{"compound": "Li2CoMn3O8", "space_group": "R-3m", "method": "LDA", "remark": "doubtful", "density of states N(E) averaged over approximately E_F ± 0.4 eV [states/eV per atom]": 0.308, "spin polarization near E_F [%]": -86.87}